Simulation summary

[MACE-MPA-0 (machine-learned potential)] NbTaBa₃O₈ (space group No. 160) (remark: doubtful: the cell and its end members may not have kept one structure): mixing enthalpy with respect to R3̄m Ba₃Nb₂O₈ and R3̄m Ba₃Ta₂O₈ = 1.241 meV atom⁻¹